{"compound": "HCOOH* dissociation to COOH* + H* on CH2CHCH2/Ir(211) with 1.8 CH2CHCH2 species/nm²", "system": "supercell area of 1.09 nm²", "method": "rev-vdW-DF2", "remark": "this method missed its lab check on clean surfaces' barriers", "transition-state energy relative to the adsorbed reactant [eV]": 0.17, "transition-state energy relative to the separately adsorbed products [eV]": 1.09}
{"compound": "reaction CH3OH* → CH3* + OH* on Rh(111) precovered with 2.5 Me-amd per nm²", "system": "1.57 nm² cell, Me-amd: N,N'-dimethylacetamidinate", "method": "rev-vdW-DF2", "remark": "this method missed its lab check on clean surfaces' barriers; the barrier may be too high, as the path starts above the reactants' lowest state", "transition-state energy relative to the adsorbed reactant [eV]": 1.93, "transition-state energy relative to the separately adsorbed products [eV]": 2.04, "transition-state energy referenced to the vapor-phase reactant [eV]": 1.19}
{"compound": "surface reaction Ru(CH2CHCHCH2)(CO)3_ads → Ru(CH2CHCHCH2)(CO)2_ads + CO_ads on Ru(0001) with a H precoverage of 10.1 × 10¹⁴ atoms/cm²", "system": "supercell area of 1.59 nm²", "method": "rev-vdW-DF2", "remark": "this method missed its lab check on clean surfaces' barriers; a ligand is bound by another atom than usual; the search may have missed a lower arrangement of the layer", "transition-state energy relative to the adsorbed reactant [eV]": 0.40}
{"compound": "AlH(CH3)* → Al(CH3)* + H* step on a θ-CuAl2(101) slab with mixed Al/Cu termination", "method": "r2SCAN+rVV10//rev-vdW-DF2", "remark": "the same calculation in rev-vdW-DF2 missed its lab check", "transition-state energy relative to the adsorbed reactant [eV]": 0.19}
{"compound": "surface reaction CH3NC(CH2)N* → CH2CN* + CH3N* on η2 CuAl(001) (Al/Cu termination, b < c < a setting)", "method": "r2SCAN+rVV10//rev-vdW-DF2", "remark": "the same calculation in rev-vdW-DF2 missed its lab check; the barrier may be too low, as DFT didn't follow the whole path", "transition-state energy relative to the adsorbed reactant [eV]": 1.63}
{"compound": "CH2NH_ads → CH2N_ads + H_ads on aluminum-terminated NiAl(100)", "method": "rev-vdW-DF2", "remark": "this method missed its lab check", "transition-state energy relative to the adsorbed reactant [eV]": 1.82, "transition-state energy referenced to the vapor-phase reactant [eV]": -1.02}
{"compound": "MoO2I2* dissociation to MoOI2* + O* on NH/Mo(321) with 12.6 NH species/nm²", "system": "supercell area of 1.11 nm²", "method": "optB88-vdW//rev-vdW-DF2", "remark": "the same calculation in rev-vdW-DF2 missed its lab check on clean surfaces' barriers; it may split as it lands; the barrier may be too high, as the path starts above the reactants' lowest state; the layer rearranges into a higher form than its reference, and a lower one may exist", "transition-state energy relative to the adsorbed reactant [eV]": 1.10}
{"compound": "chlorine loss from adsorbed SiCl2 (SiCl2* → SiCl* + Cl*) on the Mo/Si-terminated (110) slab of tetragonal MoSi2", "method": "RPBE//rev-vdW-DF2", "transition-state energy relative to the adsorbed reactant [eV]": 0.15, "transition-state energy referenced to the vapor-phase reactant [eV]": -1.60}